Simulation summary

When the ligand transfer O* + SF4 → O-SF3* + F*, which hands F to a top Si atom (originally bonded to 4 O) on amorphous SiO2 with 1.4 free OH per nm² (1.45 nm² cell) is calculated with rev-vdW-DF2//r2SCAN+rVV10 (remark: not checked against measurements; one patch of a glass that a learned potential made; the site is in a strained three-membered ring; the surface is metastable, as it has a lower form), the reaction barrier with respect to the adsorbed reactant is 0.61 eV, the E_TS relative to the separated reactants is 0.18 eV and the overall activation barrier (maximum energy increase from any state to a subsequent one) is 0.61 eV.
When the reaction SbH* → Sb* + H* (decomposition of an adsorbed fragment; the group's H moves to a surface Si atom that is two bonds from its site) bridging the two atoms of one dimer (Si and Si) on otherwise adsorbate-free Si(001)-(2×1) (2.36 nm² cell) is calculated with rev-vdW-DF2//r2SCAN+rVV10 (remark: r2SCAN+rVV10 missed its lab check on barriers), the activation energy E_a is 0.36 eV and the reverse reaction barrier is 0.80 eV.
When the reaction H* + Br* → HBr(g) (recombinative desorption) at neighbouring atoms of two dimers in one row (Si-H and Ge-Br) on otherwise H-covered Si(001) with a (2×1) reconstruction (2.36 nm² cell) is calculated with rev-vdW-DF2//r2SCAN+rVV10 (remark: r2SCAN+rVV10 missed its lab check on barriers; no saddle was found), the activation energy E_a is 2.77 eV.
We ran optB88-vdW//r2SCAN+rVV10 on the reaction N-H* + Hf(NO3)4 → N-Hf(NO3)3* + HNO3 on amorphous Si3N4 surface with 4.3 NH2 nm⁻² and 4.3 NH nm⁻² (1.16 nm² cell) (remark: r2SCAN+rVV10 missed its lab check on barriers; crowded by its periodic images; its edge-sharing tetrahedra may be unusually reactive; one patch of a glass that a learned potential made; the slab has a lower form) and found that its energy barrier with respect to the adsorbed state is 1.08 eV and its apparent activation energy relative to the separated reactants is -0.82 eV.